First-principles data

rock-salt RbH (space group Fm-3m), (110)-oriented surface, slab thickness = 10.5 Å by revPBE+D3(BJ) → specific surface energy 0.41 J m-2
211 MAX phase Zr2AlC, (11-20)-oriented surface, slab thickness = 8.2 Å by PBEsol → specific surface energy 2.16 J m-2
TiAl2 (space group Cmmm), (010)-oriented surface, slab thickness = 12.1 Å by PBEsol → specific surface energy 1.74 J m-2
face-centered cubic Zn, (001)-oriented surface, slab thickness = 3.8 Å by PET-OMat-S (machine-learned potential) → specific surface energy 0.76 J m-2 [experimental value: Zn (P63/mmc): mean surface energy 0.83 J/m² (solid-vapor, at the melting point)]
ZnO, (10-10)-oriented surface, slab thickness = 5.6 Å by PBE+D4 (remark: doubtful: it includes the strain energy of another functional's geometry) → specific surface energy 1.12 J m-2
SnSi3CGe3 (space group Cm), (010)-oriented surface, slab thickness = 3.8 Å by PBE (remark: doubtful: it includes the strain energy of another functional's geometry) → specific surface energy 0.79 J m-2
TlBi (space group F-43m), (110) surface, 19.4 Å film by r2SCAN (remark: doubtful: the cells may differ in a second way, such as a distortion that only some of them made, so their differences needn't come from the stated change) → specific surface energy 0.21 J m-2
PtNiCu2 (space group Cm), (010)-oriented surface, slab thickness = 7.9 Å by BLYP (remark: doubtful: it includes the strain energy of another functional's geometry) → specific surface energy 1.51 J m-2
In2AlP2As (space group Imm2), (100)-oriented surface, slab thickness = 4.2 Å by r2SCAN (remark: doubtful: it includes the strain energy of another functional's geometry) → specific surface energy 0.61 J m-2
ZnSn2O5 (space group Cmcm), (001) surface, 15.4 Å film by PBEsol → specific surface energy 1.71 J m-2
rock-salt AlN, (110)-oriented surface, slab thickness = 10.0 Å by LAK (remark: doubtful: it includes the strain energy of another functional's geometry) → specific surface energy 3.45 J m-2
3R-CuYO2, (11-20)-oriented surface, slab thickness = 7.0 Å by PBEsol → specific surface energy 1.01 J m-2
SnPbSTe (space group R3m), (11-20)-oriented surface, slab thickness = 6.6 Å by r2SCAN → specific surface energy 0.37 J m-2
rhombohedral Bi (space group R-3m), (11-20)-oriented surface, slab thickness = 11.3 Å by PBE (remark: doubtful: it includes the strain energy of another functional's geometry) → specific surface energy 0.34 J m-2 [experimental value: Bi (phase not stated): mean surface energy 0.501 J/m² (509 to 518 K)]
RuCuAl4 (space group I422), (100) surface, 9.0 Å film by vdW-DF-cx (remark: doubtful: it includes the strain energy of another functional's geometry) → specific surface energy 1.92 J m-2
ordered RuP0.5As0.5 (space group Pmn21), (100)-oriented surface, slab thickness = 8.0 Å by PET-MAD-S 1.6 (machine-learned potential) → specific surface energy 1.50 J m-2
NiCuIn (space group P3m1), (11-20)-oriented surface, slab thickness = 8.4 Å by PBE (remark: doubtful: it includes the strain energy of another functional's geometry) → specific surface energy 1.01 J m-2
YScInN3 (space group I4mm), (110)-oriented surface, slab thickness = 4.7 Å by PBE → specific surface energy 0.83 J m-2
MgZnO2 (space group P3m1), (11-20) surface, 9.8 Å film by r2SCAN → specific surface energy 1.34 J m-2
Ta2NbSi6 (space group C222), (001)-oriented surface, slab thickness = 13.2 Å by MACE-MPA-0 (machine-learned potential) → specific surface energy 1.95 J m-2
ordered Ge0.5Si0.5O2 (space group Pmn21), (100)-oriented surface, slab thickness = 7.0 Å by PET-MAD-S 1.6 (machine-learned potential) → specific surface energy 2.51 J m-2
ordered Ta0.5Nb0.5N (space group Imm2), (100)-oriented surface, slab thickness = 4.4 Å by rev-vdW-DF2 (remark: doubtful: it includes the strain energy of another functional's geometry) → specific surface energy 3.39 J m-2
orthorhombic NiSi (space group Pnma), (100)-oriented surface, slab thickness = 7.8 Å by PBE → specific surface energy 2.08 J m-2
KSbSe2 (space group P2/c), (001) surface, 18.8 Å film by PET-OMat-S+D3(BJ) (machine-learned potential) → specific surface energy 0.29 J m-2